DFT results

compound; symmetry; system; functional; result
CaGeN; P4/nmm, tetragonal; -; HISS; density of states N(E) averaged over approximately EF ± 0.2 eV 0.139 states/eV per atom
YHfCu4Al2; P-6m2, hexagonal; -; HSE06; density of states N(E) averaged over approximately EF ± 0.2 eV 0.254 states/eV per atom
BaCoCu2O4; P4/mmm; -; PBEsol+SOC; "density of states N(E) averaged over approximately EF ± 0.2 eV 0.723 states/eV per atom; maximum atom-resolved spin moment 1.365 μB; maximum absolute site-resolved orbital moment m_orb 0.145 μB"
ScTi3Ag4; I4mm, tetragonal; lattice fixed to that of Zr3ScAg4; r2SCAN+SOC; density of states N(E) averaged over approximately EF ± 0.2 eV 0.761 states/eV per atom
Ir2PtNi; I-4m2, tetragonal; under biaxial strain of +0.75% in the (001) plane; TPSS; "density of states N(E) averaged over approximately EF ± 0.2 eV 1.196 states/eV per atom; average vF 3.322 10⁵ m/s"
LuRuZn2; I4/mmm; -; OFR2; "density of states N(E) averaged over approximately EF ± 0.2 eV 0.385 states/eV per atom; average vF 5.981 10⁵ m/s"
Sc4As3S; Cmmm; -; MS-B86bl; density of states N(E) averaged over approximately EF ± 0.2 eV 0.231 states/eV per atom
CaY2Cu; P4/mmm, tetragonal; -; vdW-DF2; "density of states N(E) averaged over approximately EF ± 0.2 eV 1.471 states/eV per atom; average vF 1.988 10⁵ m/s"